[r2SCAN+rVV10] two-dimensional CuInP2S6 monolayer of the CuInP2S6 type, coherent single-domain switching under -1% biaxial strain, lattice vectors fixed (remark: not checked against measurements): switching barrier = 220.05 meV per 10-atom cell